Calculated properties

Crystal	System	Functional	Remark	Highest filled level relative to the vacuum (on the atom's side) [eV]	Lowest empty level relative to the vacuum (on the atom's side) [eV]
one Cr atom on free-standing pristine monolayer 1T-PtSe2	where it lands, in a periodic sheet of 48 atoms	r2SCAN+rVV10	-	-4.78	-4.14
lone Cr atom on a substrate-free h-BN monolayer having a divacancy	adsorption geometry, 70-atom sheet under periodic boundary conditions	r2SCAN+rVV10	-	-4.09	-2.96
one Ti atom on suspended single-layer 1H-MoS2 with one O substituting for S on the upper side	relaxed adsorption geometry, approach from above, periodic sheet of 81 atoms	HSE06+rVV10 on r2SCAN+rVV10 geometries	-	-4.67	-3.92
one Au atom on free-standing monolayer 1T-HfS2 with one S vacancy in the upper face	where it lands from above, in a periodic sheet of 47 atoms	HSE06+rVV10 on r2SCAN+rVV10 geometries	the spin state depends on the k-mesh	-5.06	-4.75
Ti (single atom) / free-standing pristine 1L 1T-ZrS2	adsorption geometry, 48-atom sheet under periodic boundary conditions	r2SCAN+rVV10	-	-4.94	-4.77
Ru (single atom) / free-standing pristine 1L 1T-HfS2	adsorption geometry, 48-atom sheet under periodic boundary conditions	r2SCAN+rVV10	-	-6.06	-4.76
one K atom on free-standing pristine monolayer 1H-WSe2	where it lands, in a periodic sheet of 81 atoms	r2SCAN+rVV10	the spin state depends on the k-mesh	-2.73	-2.66
Cd adatom on free-standing 1H-MoSe2 monolayer with a Mo monovacancy	adsorption geometry, 80-atom sheet under periodic boundary conditions	HSE06+rVV10 on r2SCAN+rVV10 geometries	-	-5.65	-4.92